Computed values

| Formula | Space group | Case | Theory | Remark | Ideal biaxial strength (first peak of the true stress) [GPa] | Engineering biaxial strain at the peak stress [%] |
|---|---|---|---|---|---|---|
| gallium oxide | #12 | β-Ga2O3 prototype, lattice parameters b < c < a, monoclinic angle β = 104°, equal biaxial tensile strains in (100), σ_⊥ = 0 | PBEsol | not checked against measurements; in r2SCAN an instability sets in before the peak | 15.5 | 8.8 |